First-principles data

- hydroxyl-covered monoclinic HfO₂(1̄11) with OH densities of 2.3 nm⁻² (terminal) and 2.3 nm⁻² (bridging), C atom (in C6H17HfN3; bonded to 2 H, N and Hf) of the adsorbed product of the step O-Hf(NMe2)3* + O → O-Hf(NMe2)2(NMeCH2)* + OH (earlier: Hf(NMe2)4 binds at O-H and loses NMe2 as HNMe2), coverage 0.76 per nm²: PBEsol ΔSCF on r2SCAN+rVV10 geometries (remark: not checked against measurements; the product may have lower forms; less sure, as electrons probably drifted into a level that the hole pulls down; about the mean of a spin-split line) core-level C 1s binding-energy shift relative to C bonded to 3 H and N in gaseous Hf(NMe2)4, a mean over 8 such atoms -1.33 eV
- (101) face of alpha-cristobalite SiO₂ with 2.4 O-bound trimethylsilyl groups and 2.4 OH groups per square nanometre, C atom (in a molecule with no bond to the surface; bonded to 3 H and N; one of 4 alike) of intact adsorbed Hf(NEtMe)4, coverage 0.61 per nm²: r2SCAN ΔSCF on r2SCAN+rVV10 geometries (remark: not checked against measurements; one of several forms of this termination) C 1s core-level shift (CLS) vs. C bonded to 3 H and N in gas-phase TEMAH, averaged over 4 such atoms -0.86 eV, initial-state effect on the C 1s CLBE shift, referenced to C bonded to 3 H and N in Hf(NEtMe)4 vapor, mean over 4 such atoms -0.28 eV, final-state effect on the carbon 1s binding-energy shift relative to carbon bonded to 3 H and N in gas-phase Hf(NEtMe)4, averaged over 4 such sites -0.58 eV